According to DFT-LDA, the tetragonal P42/nmc phase of Hf0.5Zr0.5O2 with Sc on 6.25% of the cation sublattice, 1.56% of O sites vacant for charge compensation and a further 3.12% vacant without compensation (relaxed lattice parameters and positions (zero stress), one Hf15Zr15Sc2O61 SQS, no configurational averaging) (remark: the same calculation in r2SCAN+rVV10 missed its lab check) has a mean static permittivity (at fixed strain) of 43.6, a lowest principal static permittivity (at fixed strain) of 21.0, a middle principal static permittivity (at fixed strain) of 48.4 and a highest principal static permittivity (at fixed strain) of 61.3.
According to transition-state theory on rev-vdW-DF2//r2SCAN+rVV10, the reaction [C4H9S]* + Ru(dmpd)2 → dmpd* + [C4H9S]Ru(dmpd) (Ru(dmpd)2 = bis(2,4-dimethylpentadienyl)ruthenium) at a full inhibitor layer of butanethiol (bound by BuSH → C4H9S* + ½ H2; 5.7 per nm²) on clean ruthenium (0001) surface (1.57 nm² surface unit cell, gas-phase pressure of 10 Pa) (remark: not checked against measurements; a surface atom is drawn up, over an unknown barrier; an inhibitor lifts off the surface, over an unknown barrier; from a constrained structure, not a true saddle; with estimated vibrations) has a log10 of the rate constant of the reaction from the adsorbed state in s⁻¹ (250 °C) of -60.4.
According to B2GP-PLYP-D3(BJ)//ωB97X-D3(BJ), the gas-phase dissociative electron attachment e⁻ + disilazane → SiH3NHSiH2 + H⁻ (remark: not checked against measurements) has a thermochemical threshold energy at 0 K of 3.27 eV.
At the DFT (PBEsol) level, As substituting for Si at the coincidence interface of tetragonal MoSi2(110) with Ta-terminated WC-type TaN(0001) (one solute atom per 0.71 nm², matched at 4:9 surface cells, rotated by 0.1°, TaN strained by 2.8% and 2.5%) (remark: the same calculation in r2SCAN missed its lab check; an idealized interface, with no sites tried inside the TaN; the conductor would break within itself first) shows a Rice-Wang change in the work of separation per solute atom (negative if embrittling) (solute on the MoSi2 fracture surface) of -0.43 eV.
According to DFT (PBEsol), a single adatom of W on the Cu(111) substrate capped with one pseudomorphic Zn layer (remark: the same calculation in r2SCAN+rVV10 missed its lab check on metal adatoms; the adatom is metastable, as it's lower once it enters or rearranges the surface; functionals disagree on its spin; the added element's arrangement is assumed) has an adsorption energy from the free atom (negative if bound) of -3.982 eV.
At the RPBE//r2SCAN+rVV10 level, the reaction Al(HCOO)2* + F* → Al vacancy + AlF(HCOO)2(g) at a top Al atom (originally bonded to 3 F and 3 O) on fluorinated α-Al2O3 (0001) surface with an F coverage of 10.2 nm⁻² (for a reconstructed variant of the surface, lateral cell area 1.37 nm²) (remark: not checked against measurements; the starting site has a lower form; the surface has many rebuilt forms, and lower ones may exist) shows a desorption energy of the etch product of 3.43 eV.
At the transition-state theory with Eckart tunneling on ωB97M-V//ωB97X-D3(BJ) level, the gas-phase reaction CH3CH2SH + Si(OCH3)(OSiH3)3 → Si(OH)(OSiH3)3 + CH3CH2SCH3 (second reactant: a molecular model of a methoxy group; surface modeled: silica) (remark: not checked against measurements) shows a log10 of the rate constant in cm³ molecule⁻¹ s⁻¹ (100 °C, high-pressure limit) of -56.2, a log10 of the rate constant in cm³ molecule⁻¹ s⁻¹ (200 °C, high-pressure limit) of -47.7, a log10 of the rate constant in cm³ molecule⁻¹ s⁻¹ (300 °C, high-pressure limit) of -42.2 and a log10 of the rate constant in cm³ molecule⁻¹ s⁻¹ (400 °C, high-pressure limit) of -38.2.
According to r2SCAN+rVV10, the P21/c monoclinic phase of ZrO2 with Gd dopants at 6.25% of cation sites and charge-neutralizing O vacancies at 1.56% of sites (+2% biaxial strain relative to the polar phase's (001) plane, lowest-energy orientation for this phase, one Zr30Gd2O63 SQS cell) has a mean Bader charge of Gd of 2.20 e, a mean Bader charge of Zr of 2.68 e and a mean Bader charge of O of -1.35 e.
At the r2SCAN+rVV10 level, an inhibitor layer of 3-hexyne (bound by hexyne → C6H9* + ½ H2) on clean molybdenum (110) surface (0.7 molecules per nm² in a 1.54 nm² surface cell) shows a work function of 4.31 eV.
At the r2SCAN+rVV10 level, the reaction Si-O + H2O → Si-OH + H-O of one molecule with one Si-O bond in a-SiOₓ (x = 1.75, Si40O70 model) (attack on Si bonded to 4 O, cleaving one typical 1.63 Å bond to O that bridges 2 Si at 139°) (remark: this method missed its lab check on reaction energies; the glass is a bond-switching model; other bonds change too) shows a reaction energy (from the free gas and the empty glass, negative if favourable) of 0.64 eV.
At the r2SCAN meta-GGA level, an In atom (bonded to 6 O; 3.61 Å from the defect) at an O vacancy (charge 0; the missing O was bonded to 2 In, 1 Ga and 1 Zn; nearest metals Ga at 1.6 Å, In at 1.9 Å, Zn at 2.0 Å, In at 2.3 Å and In at 3.6 Å) in amorphous InGaZnO4 (cooled at 270 K/ps) (remark: such values missed their lab check, which had only other elements; a learned potential made the glass) shows a quadrupole coupling C_Q of ¹¹⁵In of 109 MHz and a field-gradient asymmetry η of 0.79.
According to DFT (PBEsol), Sc-substituted wurtzite AlN (16.7% cation-site substitution) ((0001) epitaxial film, -1% biaxial strain, alloy modeled by one Al40Sc8N48 SQS) (remark: not checked against measurements) has a lattice constant a of 3.155 Å and a lattice constant c of 5.043 Å.